Calculated properties

When a Pd-for-Si substitution in 4H-silicon carbide (4H, Si(h) site, charge state -1, 3 unpaired electrons, free-carrier scattering neglected, defect concentration 1×10²⁰ cm⁻³, directionally averaged) is calculated with r2SCAN + T-matrix and Boltzmann transport (remark: this method missed its lab check on dopants that give free carriers; the defect's scattering is probably a little low; leaves out scattering by the defect's spin or reorientation), the κ_L (300 K, boundary MFP 20 nm) is 25.0 W/(m·K), the κ_L (300 K, boundary MFP 100 nm) is 52.8 W/(m·K) and the κ_L (300 K, boundary MFP 1000 nm) is 85.6 W/(m·K).
We ran PBEsol (partly with r2SCAN force constants) + T-matrix and Boltzmann transport on a Ga-for-Al substitution in sapphire (aluminum oxide) (charge state -2, off-center Ga, free-carrier scattering neglected, defect concentration 1×10²⁰ cm⁻³, directionally averaged) (remark: the same calculation in r2SCAN missed its lab check on dopants that give free carriers; the defect's scattering is probably a little low; may not be converged in the phonon mesh) and found that its κ_L (300 K, boundary MFP 20 nm) is 9.77 W/(m·K), its κ_L (300 K, boundary MFP 100 nm) is 14.7 W/(m·K) and its κ_L (300 K, boundary MFP 1000 nm) is 20.7 W/(m·K).
When a N-for-O substitution in rhombohedral ZnInGaO₄ (indium gallium zinc oxide) (R3m, #160) (ordered configuration, O site (3 Ga, 1 Zn neighbors), charge state q = 0, 1 unpaired e⁻, n_def = 1 × 10²⁰ cm⁻³) is calculated with PBEsol (partly with r2SCAN force constants) + T-matrix and Boltzmann transport (remark: the same calculation in r2SCAN missed its lab check; leaves out scattering by the defect's spin or reorientation; the real, disordered material conducts heat much less well), the lattice thermal conductivity perpendicular to the c axis at 300 K is 24.6 W/(m·K) and the lattice thermal conductivity along the c axis at 300 K is 17.9 W/(m·K).
When Sn on Si's site in diamond cubic Si (Fd-3m) (neutral, 1e20 defects/cm³) is calculated with PBEsol (partly with r2SCAN force constants) + T-matrix and Boltzmann transport (remark: the same calculation in r2SCAN missed its lab check), the κ_L (300 K, defect mass perturbation only) is 65.1 W/(m·K) and the κ_L (300 K, defect IFC perturbation only) is 117 W/(m·K).